Calculations on a B(i) center in gold dialuminide (Fm-3m) (most stable site, B replaces Au and kicks it off its lattice site, B bonded to 8 Al, displaced Au off-lattice) with r2SCAN yield a minimum B-Al distance of 2.39 Å and a distance from B to the nearest ideal Au lattice site (vacant) of 0.19 Å.